First-principles data

Compound & System & Theory & Remark & Result \\
\hline
rutile cell of 8 TiO2 formula units in which 1 Mg and 2 Ta occupy Ti sites & lowest arrangement found, stress-free, space group Imm2 & r2SCAN+rVV10 & not checked against measurements & average length of the bonds to tantalum 1.974 Å; shortest nearest-neighbour bond length at Ta sites 1.913 Å; effective CN of Ta atoms 5.9; max. Ta displacement from ideal site 0.06 Å; average length of the bonds to titanium 1.956 Å; shortest nearest-neighbour bond length at Ti sites 1.877 Å \\
SiBr2N(CH3)2/C49-TiSi2(021) (Si-terminated, a < c < b) & - & RPBE//rev-vdW-DF2 & the same calculation in rev-vdW-DF2 missed its lab check; some starts fell apart, so it may be short-lived & ΔE_f (references: CH4(g), NH3(g), SiH4(g), HBr(g), H2(g)) 0.65 eV \\